LAK on r²SCAN geometries run on a-InZnO (In:Zn = 1:1), O atom (bonded to 3 In and 1 Zn; to 2 In and 2 Zn without the defect; 2.68 Å from the defect) at an O vacancy with one H 2.2 Å away (charge -1; as H on metal; the missing O was bonded to 2 In and 1 Zn; the metals nearest to the vacant site are In at 1.6 Å, In at 1.8 Å, Zn at 2.3 Å, In at 3.2 Å and In at 3.3 Å) (remark: such values missed their lab check; a learned potential made the glass; the structure isn't a minimum in HSE06; it may ionize in a larger cell; metals trap two of the electrons, and in HSE06 such forms are almost never as stable as charge +1) finished: ¹⁷O C_Q = 2.33 MHz
HSE06 on r²SCAN geometries run on a-In–Ga–Zn–O with cation ratio In:Ga:Zn = 1:3:6, O vacancy with one H 2.3 Å away (charge 0; as H on metal; the missing O was bonded to 1 Ga and 2 Zn; the metals nearest to the vacant site are Ga at 1.7 Å, Zn at 1.8 Å, Zn at 2.2 Å, Zn at 2.6 Å and Ga at 3.2 Å) (remark: not checked against measurements; a learned potential made the glass; this form is never the stable one in HSE06) finished: standard deviation σ of the entire In, Ga and H hyperfine pattern in ESR = 94.1 mT, overall ESR hyperfine broadening from In, Ga and H nuclei (standard deviation σ, single dominant nucleus excluded) = 10.4 mT, spin delocalization (participation ratio, fraction of the ~150-atom cell) = 0.038
r²SCAN run on elemental rhodium in Fm-3m, (111) cleavage through a layer of substitutional Sc on Rh sites, Sc areal density 4.0 nm⁻², i.e. 1 per 4 in-plane primitive cells, uncharged cell, interlayer spacing 2.19 Å at the cut (remark: r2SCAN probably overstates the clean faces' magnetism) finished: cohesive stress at a rigid separation of 2.2 Å = 5.36 GPa
r²SCAN ΔSCF run on m-zirconium(IV) oxide, complex formed by O-site C and O-site Cl, charge +3, on the O site with 3 Zr at 2.05 to 2.16 Å, atom: C with 2 O at 1.44 to 1.53 Å and 5 Zr at 2.44 to 2.83 Å, part of the defect (remark: such values missed their lab check) finished: initial-state C 1s binding-energy shift with respect to the C interstitial with charge +4 = -4.72 eV
RPBE run on 2H-tungsten(IV) selenide, complex formed by Se-site Cl and H at an interstitial site, 2H polytype, at the measured lattice, charge 0, Cs symmetry, local vibrational mode: the highest of 3, mainly a stretch of W-H finished: wave number within the harmonic approximation = 2299 cm-1
binary-encounter-Bethe (BEB) theory on G0W0 levels//ωB97X-D3(BJ) run on gaseous TaF5(NH3), name: amminepentafluorotantalum (remark: not checked against measurements) finished: k_ion (Maxwellian electrons, kBT = 2 eV) = 3.9e-17 m³/s, k_ion (Maxwellian electrons, kBT = 3 eV) = 6.4e-16 m³/s, k_ion (Maxwellian electrons, kBT = 5 eV) = 7.2e-15 m³/s, k_ion (Maxwellian electrons, kBT = 10 eV) = 5.5e-14 m³/s
r²SCAN run on GaP in F-43m, interstitial Zn at the P core of the Lomer edge dislocation, Burgers vector 1/2⟨110⟩, line along ⟨110⟩, glide plane (001), core structure: 5/7 ring, one defect per 15.4 Å of line (remark: the crystal between the cell's cores is strongly sheared) finished: dNN(Zn), bulk, q = +2 = 2.40 Å, q_Löwdin(Zn), bulk, defect charge +2 = 1.44 e
ωB97M-V/SMD//B3LYP-D4 run on attack by H2O2, with retention of its O–O bond, that ruptures the Ge–O bond of a Ge(OGeH3)(OH)2-OGeH3 cluster representing GeO2 in aqueous medium, 3 extra explicit H2O, [etchant] = 1 M, associative pathway (remark: this method missed its lab check) finished: electronic part (gas phase) of the Gibbs activation barrier at 25 °C = -77.6 kJ/mol, ΔΔG‡_solv (continuum model, 25 °C) = 75.0 kJ/mol, zero-point energy contribution to the Gibbs free energy of activation at 25 °C = 1.1 kJ/mol, ΔH_therm contribution to ΔG‡(25 °C) = -4.2 kJ/mol
GGA-PBEsol run on (101) surface of α-cristobalite SiO2 with 4.9 Q³ silanols/nm², band of the Si-O stretch of O bonded to Hf and Si (mixed with the Hf-O stretch of O bonded to Hf and Si; one mode per cell) at the reacting site after the step O-H* + HfCp(NMe2)3 → O-Hf(C5H5)(NMe2)2* + HNMe2, in-plane cell area of 1.6 nm² (remark: the product may have lower forms) finished: avg. bond length (stretching bonds) = 1.612 Å
PBEsol ΔSCF on r²SCAN+rVV10 geometries run on bare (010) surface of NiSi (space group Pnma, b < a and b < c), surface Ni atom (bonded to 5 Si, and to Sn of the adsorbate; level with the adsorbate-free surface's top heavy atom) beside intact adsorbed Sn(NMe2)4, θ = 0.44 nm⁻² (remark: its lab check passed, but had no case like this; the thin slab distorts; the surface is metastable, as it has a lower form; at best metastable, as a reacted form is lower) finished: nickel 2p3/2 core-electron binding energy shift (ΔCEBE) from the same level in the substrate = -0.80 eV
r²SCAN+rVV10 run on AlN in the flat-layer P6_3/mmc-type hexagonal structure (planarity imposed), with Mg on 8.33% and Si on 8.33% of cation sites, film constrained in plane to the (0001) net of the wurtzite phase, equibiaxial strain -2%, alloy modeled by one Al40Mg4Si4N48 SQS finished: effective coordination number (ECN) of Al = 3.3, mean bond length around Al = 1.779 Å, effective coordination number (ECN) of Mg = 3.5, mean bond length around Mg = 1.893 Å, effective coordination number (ECN) of Si = 3.2, mean bond length around Si = 1.688 Å
HSE run on HfO2 in Pca21, Ti on Hf's site next to interstitial H, charge -3, spin 1, about C1 symmetry, nucleus: Hf with 7 O at 2.04 to 2.28 Å, 3.51 Å from the atom with the most spin (remark: hardly checked against measurements for such a metal; the electron may be partly the host's own; the isotropic part lacks core polarization) finished: Hf-177 isotropic HFCC = 2.29 MHz, ¹⁷⁷Hf anisotropic hyperfine parameter b (A∥ = a + 2b) = 0.13 MHz
ωB97M-V/SMD//B3LYP-D4 run on attack of two HF molecules in water that cleaves the Si–N bond of Si(CH3)3-NHSiH3 (a molecular model of SiCN), 3 more waters included explicitly, 1 mol dm⁻³ etchant with its components already associated, proceeds associatively (remark: this method missed its lab check) finished: ΔG of the reactant complex vs. separated reactants (25 °C) = 12.6 kJ/mol, ΔG at 25 °C from the separated reactants to the first transition state (Si–F bond formation with hydrogen transfer) = 31.6 kJ/mol, Gibbs free energy of the intermediate (adduct) relative to the separated reactants at 25 °C = 8.7 kJ/mol, Gibbs energy ΔG of the post-reactive complex relative to the reactants at infinite separation (25 °C) = -35.2 kJ/mol
ωB97M-V/C-PCM//B3LYP-D4 run on aqueous SiF3-OSiH3 + HF reaction (Si–O cleavage, SiO2 cluster model), 4 extra explicit H2O, [etchant] = 1 M, associative pathway (remark: this method missed its lab check; no saddle was found, so a constrained structure stands in for it) finished: ΔG at 25 °C from the separated reactants to the first transition state (Si–F bond formation with hydrogen transfer) = 35.2 kJ/mol
HSE run on elemental silicon, complex formed by C at an interstitial site and F at an interstitial site, spin magnetic moments of 1 and 0 μB in charge states 0 and -1, respectively (remark: such barriers missed their lab check, and real ones can be far lower) finished: height of the crossing point above the initial-state minimum in the configuration coordinate diagram, electron capture at q = 0 = 0.21 eV, Eb (Marcus), electron capture, q = 0 = 0.21 eV, Marcus activation energy for hole capture by the defect in charge state -1 = 0.96 eV
B2GP-PLYP-D3(BJ)//ωB97X-D3(BJ) run on the gas-phase dissociative electron attachment e⁻ + Mg(EtCp)(NH2) → Mg(NH2) + EtCp⁻ (remark: not checked against measurements) finished: thermochemical threshold at 0 K = 1.78 eV
HSE06 on r²SCAN geometries run on amorphous In-Ga-Zn oxide (In:Ga:Zn = 1:1:2), O atom (bonded to 2 In and 2 Zn; 2.73 Å from the defect) at interstitial H (charge -1; as H on metal; nearest metals Zn at 1.7 Å, Zn at 1.8 Å, Zn at 2.8 Å, Zn at 3.0 Å and In at 3.0 Å) (remark: such values missed their lab check; a learned potential made the glass; usually not the lowest form at this charge) finished: ¹⁷O C_Q = -2.42 MHz
r²SCAN run on gallium monoarsenide, complex formed by Ga-site B and the As vacancy, M_tot = 0 μ_B at q = +1, M_tot = 1 μ_B at q = 0, metastable state at q = 0 (remark: such energies were too low in their lab check) finished: photon energy of vertical emission on electron capture at charge +1, if radiative = 0.07 eV, vertical photoionisation energy for electron release from charge state 0 = 0.36 eV, vertical emission energy for radiative hole capture at charge state 0 = 0.60 eV, vertical photoionization energy for hole emission from charge state +1 = 0.89 eV
HSE run on 4H-carborundum in P63mc, complex formed by Si-site Al and Si-site vanadium, most favourable atomic arrangement for each defect charge (remark: the pair may not be bound; not checked against measurements) finished: ΔE_form at ε_vol = -1.5% (hydrostatic), q = -2, EF at VBM = 225 meV, ΔE_form at ε_vol = +1.5% (hydrostatic), q = -2, EF at VBM = -220 meV, strain-induced shift in formation energy under -2% in-plane biaxial strain on (001), q = -2, EF = E_VBM = 447 meV, strain-induced shift in formation energy under +2% in-plane biaxial strain on (001), q = -2, EF = E_VBM = -814 meV, change in defect formation energy at -1% strain under uniaxial stress along [100] for charge state -2, most favorable orientation, Fermi level at the VBM = -18 meV, change in defect formation energy at +1% strain under uniaxial stress along [100] for charge state -2, most favorable orientation, Fermi level at the VBM = -200 meV
r²SCAN-D4/SMD//B3LYP-D4 with no outer waters run on association equilibrium [Ga(C2O4)2(H2O)2]⁻ + C2O4²⁻ ⇌ [Ga(C2O4)3]³⁻ + 2 H2O in water, ligand, in any protonation state: oxalate (remark: the same calculation in ωB97M-V/SMD missed its lab check; the method's mean absolute error on like measurements is 10.1 log units) finished: log₁₀ K_bind (25 °C) = 14.9
r²SCAN+rVV10 run on clean Mo(110), band of the symmetric C-H stretch of CH3 bonded to O (one mode per cell) at the reacting site before the step OMe* → H2C=O* + H* (earlier: OMe is adsorbed alone), in-plane cell area of 1.1 nm² (remark: such values missed their lab check in r2SCAN+rVV10) finished: wave number (harmonic) = 2999 cm-1, fundamental frequency in the Morse oscillator model = 2868 cm-1, harmonic band position after H → D exchange = 2144 cm-1
rev-vdW-DF2 with HSE06 band edges run on In3AlAs4 in P-43m, Al-site Be, ordered alloy, chemical potentials referenced to the elemental phases (remark: not checked against measurements) finished: formation energy ΔEf with the Fermi level at the center of the bandgap = 0.90 eV, thermodynamically stable charge state at EF = E_VBM + Eg/2 = -1 e
HSE run on Ga-site Mg near the a-Al2O3/a-InGaZnO4 interface, a-InGaZnO4 side, 0.2 Å from interface 2, site with 5 O nearest neighbors (remark: one site in one model) finished: spin-only total magnetic moment of the supercell, charge state -1 = 0.00 μB, d_min of the Mg atom (bond to O, q = -1) = 1.960 Å, IAO charge on the magnesium atom (q = -1) = 1.66 e
r²SCAN+rVV10//rev-vdW-DF2 run on the reaction hfac* + CH3OH* → Hhfac* + CH3O* on Ir(100), Hhfac: hexafluoroacetylacetone (enol), hfac: hexafluoroacetylacetonate (remark: not checked against measurements) finished: surface reaction energy ΔE, each adsorbate in its own cell = -0.40 eV
HSE run on luzonite-type Ga3AlAs4, As-site H, alloy with ordered site occupancies finished: transition level ε(2+/0) measured from the VBM = 0.69 eV, transition level ε(2+/0) measured down from the CBM = 0.98 eV, transition level ε(0/2−) measured from the VBM = 1.20 eV, transition level ε(0/2−) measured down from the CBM = 0.47 eV
r²SCAN+rVV10//rev-vdW-DF2 run on adsorbate layer of CH3O on Ni2Al3(10-11) with Al termination, in-plane cell area 1.21 nm² (remark: not checked against measurements; the surface itself rearranges) finished: E_f/adsorbate (mean) at 8.3 per nm², gas references CH4, H2O and H2 = -0.38 eV, E_f/adsorbate (mean) at 9.1 per nm², gas references CH4, H2O and H2 = -0.33 eV, E_f/adsorbate (mean) at 10.8 per nm², gas references CH4, H2O and H2 = -0.16 eV
rev-vdW-DF2//r²SCAN+rVV10 run on clean Ta(110), reaction InMe3 → InMe2* + Me* (dissociative adsorption), A = 1.23 nm² per surface cell (remark: not checked against measurements) finished: E_ads of the unreacted molecule (negative = bound) = -2.04 eV, reaction energy ΔE, separated reactants → product = -3.00 eV, E(product, best site found) − E(separated reactants) = -3.13 eV
HSE run on aluminium nitride, complex formed by Al-site Sc and interstitial N, charge +1, spin 1, about Cs symmetry, nucleus: Al with 4 N at 1.86 to 1.90 Å, 4.34 Å from the atom with the most spin, mean of 2 alike (remark: the isotropic part lacks core polarization) finished: smallest-magnitude principal component of A(²⁷Al) = 2.67 MHz, ²⁷Al principal hyperfine constant Aii (middle in magnitude) = 2.72 MHz, largest-magnitude principal component of A(²⁷Al) = 4.27 MHz
harmonic transition-state theory on optB88-vdW//rev-vdW-DF2 run on the reaction HCOOH* → COOH* + H* on Ru(0001) precovered with 9.8 O per nm², 1.02 nm² cell (remark: the same calculation in rev-vdW-DF2 missed its lab check on clean surfaces' barriers; the barrier may be too high, as the path starts above the reactants' lowest state) finished: 200 °C forward rate constant, log10(k/s⁻¹) = 0.8, 300 °C forward rate constant, log10(k/s⁻¹) = 2.8, 400 °C forward rate constant, log10(k/s⁻¹) = 4.2, log10 of the reverse rate constant in s⁻¹ at 300 °C, per site at unit coverages = 5.0
RPBE//r²SCAN+rVV10 run on clean Ge(001)-2x1 with its in-plane lattice constant changed by −3.0%, neutral Al atom on Ge's site, A = 1.20 nm² per surface cell (remark: r2SCAN+rVV10 missed its lab check) finished: segregation energy from layer 9 to layer 6, negative if favorable = -0.02 eV
r²SCAN on HSE06 geometries run on HfZrO4 in Pc, Ga on Hf's site next to Sc on Hf's site, polar orthorhombic phase, Hf and Zr in alternate (001) planes, charge -1, spin 1/2, about C1 symmetry, nucleus: Hf with 7 O at 2.03 to 2.26 Å, 3.75 Å from the atom with the most spin (remark: this charge is never the stable one) finished: net spin within the atom's Voronoi cell = -0.001 electrons
rev-vdW-DF2 run on solid Al2Cu2(OiPr)10, ordered model of a disordered molecular solid, P21/c symmetry, primitive-cell Z = 2 finished: density ρ = 1.256 g/cm³, unit cell dimension along the unique axis = 15.811 Å